Computed values

1. Mn2TlAs2 (I4/mmm): r2SCAN theoretical energy gap 0.00 eV
2. monoclinic AlPON₂ (C2/c): HSE06 theoretical energy gap 5.37 eV
3. monoclinic AgCo₂O₄ (silver cobalt oxide) (P2/c): HSE06 theoretical energy gap 2.11 eV
4. monoclinic CuZr₂N₃ (copper zirconium nitride) (P2/c): r2SCAN theoretical energy gap 0.16 eV
5. orthorhombic InZr₃N₅ (indium zirconium nitride) (Cmcm): r2SCAN theoretical energy gap 0.51 eV
6. TlYNbO2 (P-1): r2SCAN theoretical energy gap 0.00 eV
7. orthorhombic Mn-Zn compound Mn₃Zn (Pmmn): r2SCAN theoretical energy gap 0.00 eV
8. trigonal Ca₂LuS₃ (calcium lutetium sulfide) (P3̄m1): r2SCAN theoretical energy gap 0.00 eV
9. monoclinic Ga₂MoSe₆ (gallium molybdenum selenide) (P2₁/c): r2SCAN+rVV10 theoretical energy gap 1.10 eV
10. tetragonal Gd-Sc-Fe compound GdSc₄Fe₅ (P4/m): r2SCAN theoretical energy gap 0.00 eV
11. trigonal Mo₄MnCoNiB₇N₇S₈Cl₆ (P3̄): HSE06 theoretical energy gap 1.50 eV
12. monoclinic LiAlSe₂O₈ (C2): r2SCAN theoretical energy gap 4.54 eV
13. hexagonal RhZrTe₄ (rhodium zirconium telluride) (P6₃/mmc): r2SCAN+rVV10 theoretical energy gap 0.00 eV
14. BeSc2SiO6 (P21/c): HSE06 theoretical energy gap 6.53 eV
15. triclinic Zn₃VO₅ (zinc vanadium oxide) (P1̄): r2SCAN+U+rVV10 theoretical energy gap 1.72 eV
16. monoclinic MgReN₃ (magnesium rhenium nitride) (C2/c): HSE06 theoretical energy gap 1.56 eV
17. monoclinic Mn-Cu-Ga compound Mn₆Cu₃Ga (C2): r2SCAN theoretical energy gap 0.00 eV
18. Te3SeO12 (R-3): HSE06 theoretical energy gap 2.78 eV
19. Ga9As8N (P1): r2SCAN theoretical energy gap 0.33 eV
20. Ca7B2 (P4/mmm): r2SCAN theoretical energy gap 0.00 eV
21. trigonal WRe₂OsC₂ (tungsten rhenium osmium carbide) (P3m1): r2SCAN theoretical energy gap 0.00 eV
22. tetragonal ZnPtO₂ (zinc platinum oxide) (P4₂/mmc): r2SCAN theoretical energy gap 0.64 eV
23. monoclinic FeNiCuKrS₄ (P2₁/m): r2SCAN+rVV10 theoretical energy gap 0.00 eV
24. rhombohedral Cr₃CaRbCs₃Br₆Cl₆ (R3̄): HSE06 theoretical energy gap 2.15 eV